Simulation summary

Compound  Case  Functional  Remark  ¹⁷O C_Q [MHz]
amorphous InGaZnO4 (cooled at 270 K/ps)  O atom (bonded to 2 In and 1 Ga; 2.07 Å from the defect) at interstitial H (charge +1; as a hydroxyl; nearest metals In at 2.7 Å, Zn at 2.8 Å, In at 2.8 Å, In at 3.1 Å and In at 3.1 Å)  LAK on r2SCAN geometries  such values missed their lab check; a learned potential made the glass; includes a lasting rearrangement of the glass  3.35